First-principles data

We ran a collision-limit estimate on r²SCAN-D4//PBE0-D3(BJ) on the gas-phase reaction HfPhCl3 → HfCl3 + Ph (remark: not checked against measurements) and found that its maximum possible log10 k∞ at 200 °C, k∞ in s⁻¹ is -19.2, its maximum possible log10 k∞ at 300 °C, k∞ in s⁻¹ is -12.6 and its maximum possible log10 k∞ at 400 °C, k∞ in s⁻¹ is -8.0.
When a bilayer of α-In2Se3 (fourfold side up) on α-In2Se3 (fourfold side down) sliding from AbBcA BaCcB to AbBcA CbAaC stacking (sites lettered from the bottom, anions in capitals) is calculated with r²SCAN+rVV10 (remark: not checked against measurements; a layer's own planes slip at some shifts, so it may keep its form only by symmetry; a change to the β form may be easier than sliding), the interlayer slip barrier is 21.91 meV per unit cell and the areal sliding energy barrier is 1.560 meV/Å^2.
We ran DFT-r2SCAN on a Zn atom (bonded to 4 O; 3.78 Å from the defect) at an O vacancy holding one H (charge -1; as H on metal; the missing O was bonded to 1 In and 2 Ga; nearest metals Ga at 1.6 Å, In at 2.1 Å, Ga at 2.5 Å, Zn at 3.4 Å and In at 3.5 Å) in reduced-density amorphous InGaZnO4 (ρ = 5.53 g cm⁻³) (remark: such values missed their lab check; a learned potential made the glass; metals trap two of the electrons, and in HSE06 such forms are almost never as stable as charge +1; includes a lasting rearrangement of the glass) and found that its ⁶⁷Zn quadrupole coupling C_Q (eQV_zz/h) is 18.0 MHz and its EFG asymmetry parameter η is 0.68.
When the gas-phase dissociative electron attachment e⁻ + furan → C4H3O⁻ (SMILES [c]1ccoc1) + H is calculated with r²SCAN-D4//ωB97X-D3(BJ) (remark: not checked against measurements), the reaction threshold energy from thermochemistry at 0 K is 3.48 eV.
We ran RPBE on Mn segregated at the Σ5 (310)[001] symmetric tilt grain boundary in fcc Ir (one impurity atom per 0.94 nm²) (remark: only its sign in r2SCAN was checked against measurements) and found that its change in Griffith work of interfacial separation per solute atom (Rice-Wang, negative if embrittling), solute at the energetically preferred site on either fracture surface is -0.46 eV.
We ran r²SCAN-D4//ωB97X-D3(BJ) on the gas-phase ion-pair formation e⁻ + Sn(O)Me2 → Sn(O)Me⁺ (rearranged) + CH3⁻ + e⁻ (remark: not checked against measurements) and found that its reaction threshold energy from thermochemistry at 0 K is 7.73 eV.
When the reaction CF3C2H4SH → C3H4F3S* + H* (by S-H scission, opening one of the surface's Si-O bonds) on amorphous SiO2 with 4.1 OH per nm² (1.45 nm² cell) is calculated with rev-vdW-DF2//r²SCAN+rVV10 (remark: not checked against measurements; one patch of a glass that a learned potential made; the slab has a lower form), the reaction energy to the adsorbed products, relative to the separated reactants is -0.26 eV.
We ran transition-state theory on rev-vdW-DF2//r²SCAN+rVV10 on the reaction [C4H12NSi]* + MoCp2H2 → H* + [C4H12NSi]MoH(C5H5)2* (MoCp2H2 = bis(cyclopentadienyl)dihydridomolybdenum) at a full inhibitor layer of bis(dimethylamino)dimethylsilane (bound by SiMe2(NMe2)2 → SiC4H12N* + C2H6N*; 1.3 per nm²) on clean (110) surface of tungsten (cell footprint 1.48 nm², gas pressure set to 10 Pa) (remark: not checked against measurements; from a constrained structure, not a true saddle; other bonds change too; with estimated vibrations) and found that its lg(r_net / s⁻¹) per site, competing pathways excluded, T = 150 °C is -26.2, its lg(r_net / s⁻¹) per site, competing pathways excluded, T = 250 °C is -21.4 and its lg(r_net / s⁻¹) per site, competing pathways excluded, T = 350 °C is -18.2.
We ran r²SCAN+rVV10//rev-vdW-DF2 on cleavage of hydrogen from surface-bound CH3CH, with CH2CH and H both staying adsorbed, on C54-TiSi2(111) terminated by silicon (remark: the same calculation in rev-vdW-DF2 missed its lab check) and found that its activation energy from the adsorbed reactant is 0.61 eV.
When dissociative electron attachment to gas-phase CF3CH=CHCF3 giving H⁻ + CF3CHCCF3 (parent molecule: (E)-1,1,1,4,4,4-hexafluoro-2-butene) is calculated with PBE0-D3(BJ)//ωB97X-D3(BJ) (remark: not checked against measurements), the reaction threshold energy from thermochemistry at 0 K is 4.16 eV.
When an oxygen-for-carbon substitution in zinc-blende SiC (+2 charge state, 1 × 10²⁰ defects per cm³, excluding phonon scattering by free carriers) is calculated with PBEsol (partly with r²SCAN force constants) + T-matrix and Boltzmann transport (remark: the same calculation in r2SCAN missed its lab check on dopants that give free carriers; the defect's scattering is probably a little low; may not be converged in the phonon mesh), the κL (300 K, defect IFC perturbation only) is 272 W/mK.
When gaseous MoCl4(SMe2) (name: tetrachloro(dimethyl sulfide)molybdenum) is calculated with ωB97M-V//ωB97X-D3(BJ) (remark: not checked against measurements), the adiabatic electron affinity is 2.87 eV.